monoclinic WMoSrS₆ (C2) by WC -> calculated bandgap energy 0.46 eV
trigonal V₂WHf₂Se₁₀ (P3̄m1) by HISS -> calculated bandgap energy 0.00 eV
IrGa (Pnma) by HSE -> calculated bandgap energy 0.00 eV
rhombohedral Sb₄SSe₃Te₂ (R3m), -3% isotropic strain within the (0001) plane by sX-LDA -> calculated bandgap energy 0.48 eV
cubic TiSnBa₂O₆ (Fm3̄m), under uniaxial strain of -4.5% in the [110] direction, other dimensions fixed by HLE17 -> calculated bandgap energy 3.14 eV
trigonal PtZr₂S₂Se₄ (P3m1) by HSE -> calculated bandgap energy 0.77 eV
orthorhombic lanthanum yttrium oxide (Imma) by HSE -> calculated bandgap energy 5.27 eV
alpha-AuTi, +2% isotropic strain within the (001) plane by HSE12 -> calculated bandgap energy 0.00 eV
orthorhombic Pb₂Si₁₁C (Imm2) by HSE -> calculated bandgap energy 0.00 eV
monoclinic NiCo₃Ru₂ (Pm), P = 3 GPa by r²SCAN -> calculated bandgap energy 0.00 eV
LiAgVF6 (P312) by HSE (remark: doubtful: the run may have ended in a false, metastable or unconverged electronic or spin state) -> calculated bandgap energy 0.00 eV
Ba4Ta2O9 (P63/m) by HSE -> calculated bandgap energy 5.60 eV
cubic RhAgRb₂Cl₆ (Fm3̄m) by GGA-PBEsol -> calculated bandgap energy 0.45 eV
tetragonal In₂AgMnTe₄ (I4̄2m), +3% (001) biaxial strain, out-of-plane dimension fixed by GGA-PBEsol -> calculated bandgap energy 0.00 eV
tetragonal AgLiB₂S₄ (I4̄), applied [110]–[001] shear of +2.25% by HSE -> calculated bandgap energy 3.04 eV
orthorhombic ordered Sc₀.₆₂₅Ga₀.₃₇₅N (Cmmm) by HSE -> calculated bandgap energy 1.87 eV